Calculated properties

formula & space group & theory & compound E_f per As atom (RPA) [eV] \\
\hline
vanadium diarsenide & C2/m & derived from the RPA on formation and cohesion (on PBEsol's orbitals) & -0.70 \\